| formula | method | remark | harmonic free energy of adsorption at 10 Pa (200 °C) [eV] | harmonic free energy of adsorption at 10 Pa (300 °C) [eV] | harmonic free energy of adsorption at 10 Pa (400 °C) [eV] |
|---|---|---|---|---|---|
| CH2CH2CH2CH2CHCH ring adsorbed on Mo(321) | RPBE//rev-vdW-DF2 | the same calculation in rev-vdW-DF2 missed its lab check on binding energies | 0.61 | 0.89 | 1.16 |